Calculated properties

crystal & space group & case & theory & remark & result \\
\hline
NH2/NH-terminated amorphous Si3N4 (4.3 NH2/nm², 4.3 NH/nm²) & - & full inhibitor layer of 1-octanethiol (bound by OctSH + NH2* → C8H17S* + NH3), surface cell area 1.16 nm², 3.4 molecules nm⁻² & r²SCAN+rVV10 & one patch of a glass that a learned potential made; the slab has a lower form; this layer may not form & highest occupied state of the slab referenced to the vacuum level -5.06 eV; vacuum-referenced conduction band minimum (CBM) of the slab -1.25 eV \\
β-Ga2O3 & - & point defect O_i, charge +1, spin 1/2, about C1 symmetry, nucleus: O with 1 O at 1.31 Å and 2 Ga at 2.05 to 2.06 Å, part of the defect, 1.31 Å from the atom with the most spin & HSE06 & - & smallest-magnitude principal value of the ¹⁷O hyperfine tensor 31.0 MHz; ¹⁷O principal hyperfine coupling constant (middle by magnitude) 35.1 MHz; largest-magnitude principal value of the ¹⁷O hyperfine tensor -195 MHz; core correction A1c to the ¹⁷O Fermi-contact hyperfine coupling 62.3 MHz \\
amorphous SiO2 with 4.1 OH groups/nm² & - & C atom (in a molecule with no bond to the surface; bonded to 2 C and N) of intact adsorbed aniline, surface coverage 0.69 nm⁻² & HSE06 ΔSCF on r²SCAN+rVV10 geometries & not checked against measurements; one small patch, and a learned potential made the glass; the surface is metastable, as it has a lower form & C 1s core-level shift relative to C bonded to N and 2 C in gas-phase aniline -0.14 eV \\
gaseous WH4 & - & name: tungsten tetrahydride & binary-encounter-Bethe (BEB) theory on Hartree-Fock orbitals with an ωB97M-V threshold & not checked against measurements; Hartree-Fock's electronic state may differ from DFT's & total electron-impact ionization cross section at 10 eV 0.147 Å²; total electron-impact ionization cross section at 12 eV 0.429 Å²; total electron-impact ionization cross section at 15 eV 1.54 Å²; total electron-impact ionization cross section at 20 eV 3.57 Å²; total electron-impact ionization cross section at 30 eV 5.87 Å²; total electron-impact ionization cross section at 50 eV 7.24 Å² \\
electron-attachment-induced dissociation of gaseous BCl2(OSiH3) into Cl and isomerized BCl(OSiH3)⁻ & - & - & PBE0-D3(BJ)//ωB97X-D3(BJ) & not checked against measurements & reaction threshold energy from thermochemistry at 0 K 2.50 eV \\
amorphous In-Ga-Zn-O (In:Ga:Zn = 2:1:2) & - & Zn atom (neighbours O at 1.91, 2.04 and 2.04 Å; H at 1.71 Å; nearest metal Zn at 2.78 Å; 1.71 Å from the defect) at an O vacancy holding two H (charge +2; as one H on metal and a hydroxyl; the missing O was bonded to 1 In, 1 Ga and 2 Zn; nearest metals Zn at 1.8 Å, Zn at 2.0 Å, Ga at 2.2 Å, In at 2.9 Å and Zn at 3.3 Å) & r²SCAN ΔSCF & not checked against measurements; a learned potential made the glass; without the cell's charged background, about 0.2 eV higher per unit of positive charge & Zn 2p chemical shift in binding energy, referenced to the average of all Zn sites in the defect-free film 0.50 eV \\
clean InP(110) & - & reaction Si2H6(g) → SiH3* + SiH3* (dissociative adsorption; SiH3 goes to the In atom and SiH3 to the P atom) at two top atoms that surface each other across a trough (bare In and bare P), 1.47 nm² cell & transition-state theory on RPBE//r²SCAN+rVV10 & r2SCAN+rVV10 missed its lab check on barriers & log10 of the number of barrier crossings per second per free site from the gas at 1 Torr and 400 °C -7.5; log10 of the number of barrier crossings per second per free site from the gas at 1 Torr and 550 °C -5.8; log10 of the number of barrier crossings per second per free site from the gas at 1 Torr and 700 °C -4.6 \\
the reaction Mo(PhEt)* → Mo(cyclo[C(CHCH3)CHCHCHCHCH])* + H* on Mo(321) & - & PhEt: ethylbenzene & r²SCAN+rVV10//rev-vdW-DF2 & this method puts whole depositions too far uphill & ΔE_rxn (species adsorbed separately) -0.63 eV \\
Rh(OH) → Rh + OH (gas phase) & - & - & ωB97M-V//ωB97X-D3(BJ) & not checked against measurements; a ground state's spin is unsure; an atom's spin-orbit lowering may be too small & BDE(0 K) 3.22 eV \\
a-InGaZnO4 (cooling rate 3 K/ps) & - & Zn atom (bonded to 4 O; 2.41 Å from the defect) at interstitial H (charge +1; as a hydroxyl; nearest metals Zn at 2.4 Å, In at 2.6 Å, In at 2.7 Å, Zn at 2.9 Å and Zn at 3.0 Å) & HSE06 on r²SCAN geometries & such values missed their lab check; a learned potential made the glass & ⁶⁷Zn quadrupolar coupling constant C_Q 14.9 MHz \\
the aqueous cleavage of the Si-Si bond of SiH(SiH3)2-SiH3 (a cluster model of silicon) by HF2⁻ & - & 3 further explicit waters, etchant at 1 mol/L, associative path & ωB97M-V/C-PCM//B3LYP-D4 & this method missed its lab check & Gibbs energy change ΔG for forming the prereaction complex from the separated reactants at 25 °C 37.0 kJ mol⁻¹; ΔG‡(TS1) relative to separated reactants (Si–F formation + 2 H transfers, 25 °C) 73.0 kJ mol⁻¹; Gibbs energy of the addition intermediate at 25 °C measured from the isolated reactants 67.3 kJ mol⁻¹; Gibbs energy ΔG of the second TS (silicon–silicon bond cleavage and hydrogen transfer) relative to the separate reactants at 25 °C 113.9 kJ mol⁻¹; Gibbs energy ΔG of the post-reactive complex relative to the reactants at infinite separation (25 °C) -45.7 kJ mol⁻¹ \\
a shorted capacitor of tetragonal (P4mm) BaTiO3 (001) between Rh-ended RhAl(001) electrodes & - & 16 cation planes thick, ending in TiO2 below and BaO above, CsCl-type RhAl strained to fit the film, abrupt single-domain model, polarized toward the top interface, reached by spontaneous reversal from the opposite polarity, at the interface that the polarization points away from & r²SCAN+rVV10 & not checked against measurements; the electrode is strained by up to 5.7% & interface distance d from the film's terminal cations to the electrode's first atomic layer 2.19 angstrom; vertical buckling in the electrode's terminating layer at the interface 0.01 angstrom; Q_Bader/A of the electrode's nearer half 1.69 e/nm²; mean QTAIM charge of the outermost O atoms in the film -1.19 e; height of the film's outermost O atom relative to its last cation plane 0.11 angstrom \\
CH2CH* dissociation to CH2* and CH* on the mixed Ni/Si termination of NiSi(010) (b < a < c setting) & - & - & r²SCAN+rVV10//rev-vdW-DF2 & not checked against measurements & ΔE_rxn (species adsorbed separately) -0.35 eV \\
monoclinic HfO2 & - & point defect B_Hf, charge +1, spin 1, about C1 symmetry, nucleus: Hf with 7 O at 2.03 to 2.20 Å, 4.39 Å from the atom with the most spin & r²SCAN on HSE06 geometries & a lower, rearranged state exists & net unpaired spin inside the atomic Voronoi polyhedron -0.013 electrons \\
Ru(0001) (clean surface) & - & Si atom (bonded to 3 Ru of the surface) of reacted SiH2I2 (split into Si (on Ru), 2 × H (on Ru) and 2 × I (on Ru)), surface coverage 0.99 nm⁻² & PBEsol ΔSCF on r²SCAN+rVV10 geometries & its lab check passed, but had no case like this; other products may be lower & BE(Si 2p3/2) relative to the Fermi edge with single-line experimental calibration 98.71 eV \\
gas-phase dissociative electron attachment e⁻ + c-C4H2F6 → C4HF6 (SMILES FC1(F)[CH]C(F)(F)C1(F)F) + H⁻ & - & parent molecule: 1,1,2,2,3,3-hexafluorocyclobutane & ωB97M-V//ωB97X-D3(BJ) & not checked against measurements & reaction threshold energy from thermochemistry at 0 K 3.66 eV \\
interstitial Ru in amorphous Nb2O5 & - & most stable site in each amorphous cell, cell-averaged & r²SCAN+rVV10 on r²SCAN geometries & not checked against measurements; a learned potential made the glass; charge or spin leaves the guest in some cells & (+1/0) level relative to the valence band maximum 2.67 eV \\
amorphous In-Ga-Zn-O (In:Ga:Zn = 1:1:2) & - & O atom (neighbours Ga at 1.85 Å (which has 4 O), In at 2.08 Å (5 O), In at 2.19 Å (4 O); 3.57 Å from the defect) at an O vacancy (charge 0; the missing O was bonded to 1 In, 1 Ga and 2 Zn; nearest metals Zn at 1.6 Å, In at 1.9 Å, Zn at 2.3 Å, Ga at 2.5 Å and Zn at 3.2 Å), broadening = 1 eV, energy calibrated to expt. ZnO peak & r²SCAN with a full core hole & not checked against measurements; a learned potential made the glass; it may ionize in a larger cell; includes a lasting rearrangement of the glass & O K-edge absorption cross section at the 1st of 3 peaks 1.12 Mb; σ_peak (O K-edge, 2nd of 3 peaks) 0.86 Mb; peak absorption cross section σ_peak at the oxygen K edge (3rd peak out of 3) 0.36 Mb \\
CsCl-type IrAl Σ3 (44-5)/(-2-27)[1-10] asymmetric tilt grain boundary & - & - & r²SCAN & not checked against measurements & work of separation (W_sep) 4.30 J/m^2 \\
aqueous cleavage of the Si-H bond of Si(OSiH3)3-H (a cluster model of silicon's native oxide) by HO2⁻ (keeping its O-O bond) & - & 3 extra explicit H2O, [etchant] = 1 M, associative pathway & ωB97M-V/C-PCM//B3LYP-D4 & this method missed its lab check; the change with temperature is unreliable & log10 of the Eyring rate constant per bond (s⁻¹) at 80 °C and 1 M etchant 4.6 \\
cadmium telluride CdTe & #216 & intrinsic SF on (111), stretched by 3% perpendicular to the plane, with the work term for that constant stress included & PBEsol on r²SCAN geometries & - & fault-induced potential step ΔV (electron potential energy), crossing towards the cation face 0.003 eV \\
Ti-doped Pbcn HfO2 (18.8 cat.% Ti) & - & zero stress, one Hf26Ti6O64 special quasirandom structure (SQS) & HSE06 on r²SCAN+rVV10 geometries & not checked against measurements & energy relative to the polar orthorhombic Pca2_1 phase -61.5 meV per formula unit \\
bond-breaking step CH4* → CH3* + H* on iodine-precovered iridium (111), 5.8 I nm⁻² & - & surface cell area 1.03 nm² & harmonic transition-state theory on rev-vdW-DF2 & this method missed its lab check on clean surfaces' barriers & decadic logarithm of the forward rate coefficient in s⁻¹ at 200 °C 2.3; decadic logarithm of the forward rate coefficient in s⁻¹ at 300 °C 3.7; decadic logarithm of the forward rate coefficient in s⁻¹ at 400 °C 4.7; log10 of the backward rate constant in site⁻¹ s⁻¹ at 300 °C and unit coverages 6.1; log10 of the reactive uptake coefficient at 300 °C, excluding site blocking by the layer -7.6 \\
Ca dissolved interstitially in a-SiCN:H with 39% H & - & charge state +2, EF at midgap, averaged over the lowest-energy site of each cell & DD-PBE0 on r²SCAN geometries & not checked against measurements; the glass is a bond-switching model; the glass settled further in some cells & E_sol vs. isolated Ca atom -1.84 eV \\
the gas-phase reaction In(OSiMe3)3 → In(OSiMe3)2 + OSiMe3 & - & - & a collision-limit estimate on PBE0-D3(BJ) & not checked against measurements & upper-bound log10 k(p→∞) at 200 °C, with k in s⁻¹ -18.0; upper-bound log10 k(p→∞) at 300 °C, with k in s⁻¹ -11.2; upper-bound log10 k(p→∞) at 400 °C, with k in s⁻¹ -6.4 \\
sapphire (Al2O3) & - & H_i–V_O center, charge -3, C1 symmetry, local vibrational mode: the highest of 3 & r²SCAN & - & proportion of the vibrational mode's kinetic energy localised on the hydrogen of the defect 0.97; inclination to the c axis of the motion of the hydrogen atom in the defect 57 deg \\
adsorbed HCl on Al3Sc(111) (mixed Al/Sc termination, Cl precoverage 8.6 nm⁻²) & - & surface cell area 1.16 nm² & optB88-vdW//rev-vdW-DF2 & the same calculation in rev-vdW-DF2 missed its lab check on clean surfaces; an adsorbed state may be short-lived; it binds differently on the clean surface & adsorption energy penalty vs. the clean surface (positive = weaker binding) 0.16 eV \\
regular Zn–O bond near the interface between amorphous InGaZnO4 and amorphous HfO2 on top of it & - & 0.4 Å into the amorphous HfO2 from interface 1, total charge 0, reaction: Zn-O + H2 → Zn-H + H-O & r²SCAN & one path at one site in one model; the reactants have a lower arrangement; the products have a lower arrangement; not checked against measurements & reaction energy 0.39 eV \\
aqueous reaction Si(NHSiH3)2(OH)-NHSiH3 + HF2⁻ (Si–N scission, SiN_x cluster model) & - & 3 extra explicit H2O, [etchant] = 1 M, associative pathway & ωB97M-V/SMD//B3LYP-D4 & this method missed its lab check & Gibbs energy ΔG of the post-reactive complex relative to the reactants at infinite separation (25 °C) -38.9 kJ mol⁻¹ \\
amorphous In-Ga-Zn-O (In:Ga:Zn = 3:1:2) & - & Zn atom (neighbours O at 1.92, 1.98 and 2.03 Å; H at 1.71 Å; nearest metal In at 2.88 Å; 1.71 Å from the defect) at an O vacancy holding one H (charge +1; as H on metal; the missing O was bonded to 2 In, 1 Ga and 1 Zn; nearest metals Zn at 2.0 Å, In at 2.1 Å, Ga at 2.3 Å, In at 2.5 Å and Zn at 3.2 Å) & LAK on r²SCAN geometries & such values missed their lab check; a learned potential made the glass & ⁶⁷Zn quadrupolar coupling constant C_Q -18.5 MHz; quadrupolar asymmetry parameter ηQ 0.54 \\
two-atom system of uncharged Mn and La in free space & - & putative electronic ground state & scalar-relativistic r²SCAN & - & HOMO energy at 0.3 Å -4.07 eV; HOMO energy at 0.35 Å -5.92 eV; HOMO energy at 0.4 Å -6.51 eV; HOMO energy at 0.45 Å -2.10 eV; HOMO energy at 0.5 Å -2.21 eV; HOMO energy at 0.6 Å -2.81 eV \\
F on O's site in amorphous In-Zn oxide (In:Zn = 1:5) & - & at an O site originally bonded to Zn at 1.98 Å, Zn at 2.01 Å, In at 2.16 Å, In at 2.23 Å, Fermi level at the conduction band minimum, against ½F2 and ½O2 & r²SCAN & a learned potential made the glass; not checked against measurements; one site in one model; in a larger cell the conduction band may take its electrons & ΔEf (charge -1) 0.92 eV \\